Computed values

At the r2SCAN ΔSCF on r2SCAN+rVV10 geometries level, a surface Hf atom (bonded to 6 O, and to N of the adsorbate; 3.2 Å below the adsorbate-free surface's top heavy atom) beside intact adsorbed SiH3(NEt2) on OH-terminated amorphous HfO2 (6.7 OH nm⁻²) (coverage 0.84 per nm²) (remark: its lab check passed, but had no case like this; one small patch, and a learned potential made the glass; its calibration, in a metal, may not carry over; less sure for a transition metal in a compound) shows a core-level Hf 4f7/2 binding energy (from the vacuum level of the adsorbate-free surface, calibrated to one measured line) of 20.84 eV.